## Ca2Mg3La (space group P4/mmm), (110) surface, 11.0 Å film
DFT (LDA) results
electron work function: 3.1 eV

## MoUC₂ (space group Pnma, No. 62), (001) facet, 5.5 Å film
r2SCAN+SOC results
electron work function: 4.8 eV

## Y2SiSe (space group R-3m), (11-20) surface, 6.1 Å film
mBEEF results
electron work function: 3.8 eV

## Sn₂Au₃Pd₂ (space group C2/m, No. 12), (010) facet, 8.7 Å film
HSE12s results
electron work function: 4.6 eV